CsRbNi12In14 (R3m) was studied in r2SCAN+rVV10, where its net magnetic moment equals 0.00 μB per atom.

Within DFT-r2SCAN, Au2In2SeF6 (Fd-3m) is found to have a net magnetic moment of 0.00 μB per atom.